Simulation summary

When Mn5Si3-type Ti5Si3 (at 600 K) is calculated with r2SCAN (remark: metallic, and in good metals electrons carry most of the heat; by r2SCAN, their part is 16 W/(m K) at 300 K; the lattice part leaves out scattering by electrons, so may be too high), the lattice thermal conductivity (a) is 6.7 W/(m K), the lattice thermal conductivity (b) is 6.7 W/(m K) and the lattice thermal conductivity (c) is 9.3 W/(m K).
When MgAl2Se4 (R-3m) (at 300 K) is calculated with r2SCAN+rVV10, the lattice thermal conductivity is 11 W/(m K), the isotopically pure lattice thermal conductivity is 12 W/(m K), the lattice thermal conductivity in 100 nm grains is 6.8 W/(m K), the lattice thermal diffusivity is 7.2 mm²/s, the isochoric heat capacity is 1.57 MJ/(m³ K) and the heat capacity weighted anharmonic linewidth percent of frequency is 0.96.
When ScAsO3 (R3m, No. 160) (at 600 K) is calculated with r2SCAN, the lattice thermal conductivity (a) is 6.0 W/(m K), the lattice thermal conductivity (b) is 6.0 W/(m K) and the lattice thermal conductivity (c) is 4.3 W/(m K).
When La2OS2 (Pnma, No. 62) (at 300 K) is calculated with r2SCAN, the lattice thermal conductivity is 3.1 W/(m K), the isotopically pure lattice thermal conductivity is 3.1 W/(m K), the lattice thermal conductivity in 100 nm grains is 2.1 W/(m K), the lattice thermal diffusivity is 1.9 mm²/s, the isochoric heat capacity is 1.62 MJ/(m³ K) and the heat capacity weighted anharmonic linewidth percent of frequency is 2.0.
We ran r2SCAN on MgCaSrSi2O7 (P21, No. 4) (at 300 K) and found that its lattice thermal conductivity is 1.4 W/(m K), its isotopically pure lattice thermal conductivity is 1.4 W/(m K), its lattice thermal conductivity in 100 nm grains is 1.3 W/(m K), its lattice thermal diffusivity is 0.64 mm²/s, its isochoric heat capacity is 2.17 MJ/(m³ K) and its heat capacity weighted anharmonic linewidth percent of frequency is 6.6.
We ran r2SCAN+U on CrMnF5 (C2/c, No. 15) (at 300 K) and found that its lattice thermal conductivity is 2.0 W/(m K), its isotopically pure lattice thermal conductivity is 2.0 W/(m K), its lattice thermal conductivity in 100 nm grains is 1.9 W/(m K), its lattice thermal diffusivity is 0.75 mm²/s, its isochoric heat capacity is 2.67 MJ/(m³ K) and its heat capacity weighted anharmonic linewidth percent of frequency is 7.9.
When IrCs4O4 (C2/m, No. 12) (at 300 K) is calculated with r2SCAN, the lattice thermal conductivity (a) is 0.77 W/(m K), the lattice thermal conductivity (b) is 1.2 W/(m K) and the lattice thermal conductivity (c) is 0.79 W/(m K).
When AlSr2BaO4F (I4/mcm, No. 140) (at 600 K) is calculated with r2SCAN, the lattice thermal conductivity (a) is 1.8 W/(m K), the lattice thermal conductivity (b) is 1.8 W/(m K) and the lattice thermal conductivity (c) is 1.9 W/(m K).
When Ge4Se3S (P-1) (at 600 K) is calculated with r2SCAN+rVV10, the lattice thermal conductivity (a) is 2.4 W/(m K), the lattice thermal conductivity (b) is 2.3 W/(m K) and the lattice thermal conductivity (c) is 1.0 W/(m K).
We ran r2SCAN+rVV10 on MgSb2F12 (P-1, No. 2) (at 300 K) and found that its lattice thermal conductivity is 1.6 W/(m K), its isotopically pure lattice thermal conductivity is 1.6 W/(m K), its lattice thermal conductivity in 100 nm grains is 1.4 W/(m K), its lattice thermal diffusivity is 0.62 mm²/s, its isochoric heat capacity is 2.60 MJ/(m³ K) and its heat capacity weighted anharmonic linewidth percent of frequency is 3.1.
When Zn4Cu2Sr9O14 (C2/m, No. 12) (at 600 K) is calculated with r2SCAN, the lattice thermal conductivity (a) is 1.8 W/(m K), the lattice thermal conductivity (b) is 2.3 W/(m K) and the lattice thermal conductivity (c) is 1.5 W/(m K).
We ran r2SCAN on Sn7TiO16 (Immm, No. 71) (at 300 K) and found that its lattice thermal conductivity is 23 W/(m K), its isotopically pure lattice thermal conductivity is 24 W/(m K), its lattice thermal conductivity in 100 nm grains is 13 W/(m K), its lattice thermal diffusivity is 9.1 mm²/s, its isochoric heat capacity is 2.59 MJ/(m³ K) and its heat capacity weighted anharmonic linewidth percent of frequency is 1.0.
When Cu2MnGeS4 (I-42m) (at 600 K) is calculated with r2SCAN, the lattice thermal conductivity is 3.0 W/(m K), the isotopically pure lattice thermal conductivity is 3.0 W/(m K), the lattice thermal conductivity in 100 nm grains is 1.9 W/(m K), the lattice thermal diffusivity is 1.4 mm²/s, the isochoric heat capacity is 2.12 MJ/(m³ K) and the heat capacity weighted anharmonic linewidth percent of frequency is 6.1.
When Ca4Te2SeS (P2/m) (at 600 K) is calculated with r2SCAN+rVV10, the lattice thermal conductivity is 2.9 W/(m K), the isotopically pure lattice thermal conductivity is 2.9 W/(m K), the lattice thermal conductivity in 100 nm grains is 1.9 W/(m K), the lattice thermal diffusivity is 2.0 mm²/s, the isochoric heat capacity is 1.46 MJ/(m³ K) and the heat capacity weighted anharmonic linewidth percent of frequency is 3.5.
We ran r2SCAN on Sc11Ge10 (I4/mmm, No. 139) (at 600 K) (remark: metallic, and in good metals electrons carry most of the heat; the lattice part leaves out scattering by electrons, so may be too high) and found that its lattice thermal conductivity is 1.2 W/(m K), its isotopically pure lattice thermal conductivity is 1.2 W/(m K), its lattice thermal conductivity in 100 nm grains is 1.1 W/(m K), its lattice thermal diffusivity is 0.58 mm²/s, its isochoric heat capacity is 2.12 MJ/(m³ K) and its heat capacity weighted anharmonic linewidth percent of frequency is 3.0.
When olivine NiMgSiO4 (at 600 K) is calculated with r2SCAN+U, the lattice thermal conductivity (a) is 3.9 W/(m K), the lattice thermal conductivity (b) is 5.4 W/(m K) and the lattice thermal conductivity (c) is 6.2 W/(m K).
When Hf2AgTeO8 (Cmmm, No. 65) (at 600 K) is calculated with r2SCAN, the lattice thermal conductivity (a) is 6.6 W/(m K), the lattice thermal conductivity (b) is 6.4 W/(m K) and the lattice thermal conductivity (c) is 6.0 W/(m K).
When Ca2GeO4 (cunyite, Pnma) is measured, the thermal conductivity is 0.03 W/(cm K) (298 K, Cr4+-doped laser crystal). We ran r2SCAN on Ca2GeO4 (Fddd, No. 70) (at 300 K) and found that its lattice thermal conductivity is 7.2 W/(m K), its isotopically pure lattice thermal conductivity is 7.3 W/(m K), its lattice thermal conductivity in 100 nm grains is 5.0 W/(m K), its lattice thermal diffusivity is 3.1 mm²/s, its isochoric heat capacity is 2.30 MJ/(m³ K) and its heat capacity weighted anharmonic linewidth percent of frequency is 2.1.
When CaGd2O4 (Pnma) (at 300 K) is calculated with r2SCAN, the lattice thermal conductivity is 2.4 W/(m K), the isotopically pure lattice thermal conductivity is 2.4 W/(m K), the lattice thermal conductivity in 100 nm grains is 2.1 W/(m K), the lattice thermal diffusivity is 0.98 mm²/s, the isochoric heat capacity is 2.48 MJ/(m³ K) and the heat capacity weighted anharmonic linewidth percent of frequency is 4.5.
We ran r2SCAN+rVV10 on Sn2Cd2Sb3P (C2, No. 5) (at 300 K) and found that its lattice thermal conductivity (a) is 4.3 W/(m K), its lattice thermal conductivity (b) is 4.5 W/(m K) and its lattice thermal conductivity (c) is 4.3 W/(m K).
When RuOF3 (P212121, No. 19) (at 300 K) is calculated with r2SCAN, the lattice thermal conductivity is 4.1 W/(m K), the isotopically pure lattice thermal conductivity is 4.2 W/(m K), the lattice thermal conductivity in 100 nm grains is 3.0 W/(m K), the lattice thermal diffusivity is 1.6 mm²/s, the isochoric heat capacity is 2.65 MJ/(m³ K) and the heat capacity weighted anharmonic linewidth percent of frequency is 1.4.
We ran r2SCAN on Ba2Sc2O5 (Ima2) (at 600 K) and found that its lattice thermal conductivity is 1.8 W/(m K), its isotopically pure lattice thermal conductivity is 1.8 W/(m K), its lattice thermal conductivity in 100 nm grains is 1.5 W/(m K), its lattice thermal diffusivity is 0.77 mm²/s, its isochoric heat capacity is 2.41 MJ/(m³ K) and its heat capacity weighted anharmonic linewidth percent of frequency is 7.8.
When MnGeB2O6 (R-3, No. 148) (at 300 K) is calculated with r2SCAN+U, the lattice thermal conductivity (a) is 15 W/(m K), the lattice thermal conductivity (b) is 15 W/(m K) and the lattice thermal conductivity (c) is 9.4 W/(m K).
When Mg2Ag2TeO6 (C2/m, No. 12) (at 300 K) is calculated with r2SCAN, the lattice thermal conductivity is 12 W/(m K), the isotopically pure lattice thermal conductivity is 12 W/(m K), the lattice thermal conductivity in 100 nm grains is 6.8 W/(m K), the lattice thermal diffusivity is 5.4 mm²/s, the isochoric heat capacity is 2.28 MJ/(m³ K) and the heat capacity weighted anharmonic linewidth percent of frequency is 2.5.
When VSbSe3 (Pnma, No. 62) (at 600 K) is calculated with r2SCAN+rVV10, the lattice thermal conductivity is 1.3 W/(m K), the isotopically pure lattice thermal conductivity is 1.3 W/(m K), the lattice thermal conductivity in 100 nm grains is 1.1 W/(m K), the lattice thermal diffusivity is 0.77 mm²/s, the isochoric heat capacity is 1.72 MJ/(m³ K) and the heat capacity weighted anharmonic linewidth percent of frequency is 2.9.
We ran r2SCAN+U on Ca2Co3O8 (P-1) (at 600 K) and found that its lattice thermal conductivity (a) is 9.2 W/(m K), its lattice thermal conductivity (b) is 8.8 W/(m K) and its lattice thermal conductivity (c) is 6.7 W/(m K).
We ran r2SCAN on GaCo2Ta2Sb (I-42d, No. 122) (at 600 K) and found that its lattice thermal conductivity (a) is 8.0 W/(m K), its lattice thermal conductivity (b) is 8.0 W/(m K) and its lattice thermal conductivity (c) is 7.1 W/(m K).
We ran r2SCAN+rVV10 on AgIn2AsS2 (I-4m2) (at 300 K) and found that its lattice thermal conductivity is 1.4 W/(m K), its isotopically pure lattice thermal conductivity is 1.4 W/(m K), its lattice thermal conductivity in 100 nm grains is 1.1 W/(m K), its lattice thermal diffusivity is 0.93 mm²/s, its isochoric heat capacity is 1.52 MJ/(m³ K) and its heat capacity weighted anharmonic linewidth percent of frequency is 3.2.
We ran r2SCAN on Pd2Gd2O5 (P42/m, No. 84) (at 300 K) and found that its lattice thermal conductivity is 6.6 W/(m K), its isotopically pure lattice thermal conductivity is 6.7 W/(m K), its lattice thermal conductivity in 100 nm grains is 4.0 W/(m K), its lattice thermal diffusivity is 2.5 mm²/s, its isochoric heat capacity is 2.60 MJ/(m³ K) and its heat capacity weighted anharmonic linewidth percent of frequency is 1.4.
When MnCa2N3 (C2/c, No. 15) (at 600 K) is calculated with r2SCAN, the lattice thermal conductivity is 1.5 W/(m K), the isotopically pure lattice thermal conductivity is 1.5 W/(m K), the lattice thermal conductivity in 100 nm grains is 1.5 W/(m K), the lattice thermal diffusivity is 0.53 mm²/s, the isochoric heat capacity is 2.86 MJ/(m³ K) and the heat capacity weighted anharmonic linewidth percent of frequency is 7.1.
When Ag2TeO4 (C2/m, No. 12) (at 600 K) is calculated with r2SCAN, the lattice thermal conductivity is 2.3 W/(m K), the isotopically pure lattice thermal conductivity is 2.3 W/(m K), the lattice thermal conductivity in 100 nm grains is 2.1 W/(m K), the lattice thermal diffusivity is 0.79 mm²/s, the isochoric heat capacity is 2.89 MJ/(m³ K) and the heat capacity weighted anharmonic linewidth percent of frequency is 6.6.
In the lab, ZnCr2Se4 (Fd-3m) shows a thermal conductivity of 3.1 W/(m K) (spinel, polycrystal, 298 K, hot-pressed, >90% dense, comparison method). When ZnCr2Se4 (Fd-3m) (at 300 K) is calculated with r2SCAN, the lattice thermal conductivity is 13 W/(m K), the isotopically pure lattice thermal conductivity is 13 W/(m K), the lattice thermal conductivity in 100 nm grains is 5.7 W/(m K), the lattice thermal diffusivity is 6.9 mm²/s, the isochoric heat capacity is 1.85 MJ/(m³ K) and the heat capacity weighted anharmonic linewidth percent of frequency is 0.68.